formula  case  method  remark  minimum Ti–N bond length [angstrom]  Ti-N bond length (max) [angstrom]  d(Ti–N_ads) [angstrom]
pristine TiN(100)  surface Ti atom (bonded to 5 N, and to N of the adsorbate; 0.3 Å above the adsorbate-free surface's top heavy atom) beside the adsorbed product of the step SiH3* → SiH2* + H* (earlier: SiH3(NiPr2) dissociates at its bond to NiPr2), coverage 0.86 × 10¹⁴ cm⁻²  r2SCAN+rVV10  the product may have lower forms  2.09  2.40  1.94